Sr2C3 in C2/m by r2SCAN+rVV10 => mass density 4.08 g cm⁻³, decomposition energy (negative if stable) -68 meV/atom, crystal binding energy relative to isolated atoms 5.60 eV/atom
Sn7GeW8O33 in P1 by r2SCAN+U => mass density 7.21 g cm⁻³